DFT results

1. Ta6SnAu [Pm-3]: PET-MAD-S 1.6 (machine-learned potential) mixing enthalpy with respect to Pm-3n Ta3Sn and Pm-3n Ta3Au 18.66 meV atom⁻¹